At the detailed balance with unit sticking on r²SCAN+rVV10//rev-vdW-DF2 level, Ru(10$\bar{1}$1) with adsorbed CH$_{3}$NCO (remark: the same calculation in rev-vdW-DF2 missed its lab check on binding energies) shows a log10 of the desorption rate constant in s⁻¹ (200 °C) of -7.4, a log10 of the desorption rate constant in s⁻¹ (300 °C) of -3.0 and a log10 of the desorption rate constant in s⁻¹ (400 °C) of 0.1. At the detailed balance with unit sticking on rev-vdW-DF2 level, Mo(321) with adsorbed CH$_{3}$C(CH$_{2}$)CH$_{3}$ (remark: this method missed its lab check on binding energies) shows a log10 of the desorption rate constant in s⁻¹ (200 °C) of -0.7, a log10 of the desorption rate constant in s⁻¹ (300 °C) of 2.4 and a log10 of the desorption rate constant in s⁻¹ (400 °C) of 4.5.